HBr-covered Si(111)-(2×2) adatom–rest-atom reconstruction (3.9 HBr per nm², starting from the bare surface), removal of one surface atom as SiBr4(g), 1.53 nm² supercell
functional: HSE06//r2SCAN+rVV10
remark: not checked against measurements; a rebuilt layer, which a real surface needn't reach; an upper bound
energy required for removal at the least strongly held site found, any ligands being taken from the surface: 4.16 eV